Calculated properties

| formula | symmetry | case | theory | VBM depth below vacuum [eV] |
|---|---|---|---|---|
| Sr2AlGeAs | P21/m, #11 | (010) slab, 12.8 Å thick layer | r2SCAN meta-GGA | 3.32 |